{"formula": "AlBN2", "sg": "P-4m2", "xc": "HSE", "calculated least direct gap [eV]": 4.38, "density [g/cm³]": 3.42, "energy above competing phases [meV/atom]": 389}
{"formula": "ZnThN2", "sg": "R-3m", "xc": "HSE", "calculated least direct gap [eV]": 3.12, "density [g/cm³]": 7.44, "energy above competing phases [meV/atom]": -7}
{"formula": "CsLiGaF5", "sg": "C2/c", "xc": "HSE", "calculated least direct gap [eV]": 8.44}
{"formula": "La2YSi6N11", "sg": "P4bm", "xc": "HSE", "calculated least direct gap [eV]": 4.39}
{"formula": "Tl2Zn3Te4", "sg": "P-3m1", "xc": "HSE", "calculated least direct gap [eV]": 0.42}
{"formula": "KNbS2", "sg": "P-6m2", "xc": "HSE", "calculated least direct gap [eV]": 1.55}
{"formula": "Cs2HgGe", "sg": "Cmcm", "xc": "HSE", "calculated least direct gap [eV]": 0.55}
{"formula": "Sr2PtAs2", "sg": "Cmc21", "xc": "HSE", "calculated least direct gap [eV]": 1.52}